Computed values

Within HSE06, Sr2ZnGe3 (space group Cm) is found to have a theoretical band gap of 0.00 eV.